DFT results

compound & system & functional & remark & result \\
\hline
interstitial H near the interface of HfO2/SiO2 on Si0.75Ge0.25(001) strained to Si & 0.4 Å into the Si0.75Ge0.25 from interface 4, the lower (001) face of Si0.75Ge0.25 against SiO2, bonded to 2 Si at charge +1, bonded to 1 Si at charge -1 & r2SCAN meta-GGA & one site in one model; one charge is only metastable; the same calculation in HSE06 missed its lab check & 0/-1 CTL relative to the Si$_{0.75}$Ge$_{0.25}$ VBM -0.06 eV \\
Ge vacancy near the heterointerface of Si$_{0.75}$Ge$_{0.25}$ coherently grown on Si(001) & 7.6 Å into Si$_{0.75}$Ge$_{0.25}$ from interface no. 1, site having 2 Ge and 2 Si atoms as bonding partners & HSE06 hybrid DFT & one site in one model; one charge is only metastable; this method missed its lab check & +2/+1 CTL relative to the Si$_{0.75}$Ge$_{0.25}$ VBM -0.18 eV; E$_{C}$ − E$_{t}$ (+2/+1, Si$_{0.75}$Ge$_{0.25}$) 1.10 eV; E(+2/+1) − E$_{V}$, with E$_{V}$ of Si 0.08 eV; depth of the (+2/+1) transition level below the Si conduction band edge 1.05 eV; +1/0 CTL relative to the Si$_{0.75}$Ge$_{0.25}$ VBM -0.11 eV; E$_{C}$ − E$_{t}$ (+1/0, Si$_{0.75}$Ge$_{0.25}$) 1.02 eV \\
H_i near the SiO$_{2}$/Si$_{0.75}$Ge$_{0.25}$(110) interface, Si$_{0.75}$Ge$_{0.25}$ strained to Si & in Si$_{0.75}$Ge$_{0.25}$, 0.1 Å from interface 2, bonds to 2 Si in charge state +1, to 1 Si in charge state -1 & HISS & one site in one model; a metastable level in HSE06; the same calculation in HSE06 missed its lab check & 0/-1 CTL relative to the Si$_{0.75}$Ge$_{0.25}$ VBM 0.47 eV \\